DFT results

| Compound | Space group | System | Theory | Density of states within about 0.2 eV of the Fermi energy [states/eV per atom] |
|---|---|---|---|---|
| MoSnSSe3 | Cm | using the HfSnSSe3 cell parameters | rev-vdW-DF2 | 0.440 |